Computed values

GdP [Fm-3m] was studied in DFT-r2SCAN, where its imaginary part of the interband dielectric function at 0.5 eV equals 0.92, its imaginary part of the interband dielectric function at 0.75 eV equals 8.3, its imaginary part of the interband dielectric function at 1 eV equals 11, its imaginary part of the interband dielectric function at 1.25 eV equals 11, its imaginary part of the interband dielectric function at 1.5 eV equals 11 and its imaginary part of the interband dielectric function at 2 eV equals 10.
Within r2SCAN+U, LiMn<sub>4</sub>O<sub>8</sub> [P2<sub>1</sub>2<sub>1</sub>2<sub>1</sub>] is found to have a C44 of 81.4 GPa, a C55 of 81.1 GPa and a C66 of 91.3 GPa.